amorphous HfO₂ sandwiched between Ti₃AlC(001) electrodes, mean line of the regular Al atoms inside the electrode in a stack by LAK ΔSCF on r²SCAN geometries (remark: one small model of the interface) => Al 2p binding energy relative to the Fermi level, calibrated to one measured line 72.19 eV
amorphous Al₂O₃ sandwiched between TiN(001) electrodes, Al atom (bonded to 4 O at 1.74 to 1.78 Å; 4.9 Å into the amorphous Al2O3 from the electrode's outer plane) in a stack by LAK ΔSCF on r²SCAN geometries (remark: atoms' shifts narrowly missed their lab check; one small model of the interface; the stack has a lower, rebuilt form; the oxide's binding energies are probably too high) => Al 2p binding energy relative to the Fermi level, calibrated to one measured line 75.81 eV
amorphous Al2O3 between W(110) electrodes, Al atom (bonded to 3 O at 1.80 to 1.91 Å, 1 W at 2.65 Å and 1 Al at 2.81 Å; 2.4 Å into the amorphous Al2O3 from the electrode's outer plane) in a stack by PBEsol ΔSCF on r²SCAN geometries (remark: atoms' shifts narrowly missed their lab check; one small model of the interface; the stack has a lower, rebuilt form; the oxide's binding energies are probably too high) => Al 2p binding energy relative to the Fermi level, calibrated to one measured line 73.71 eV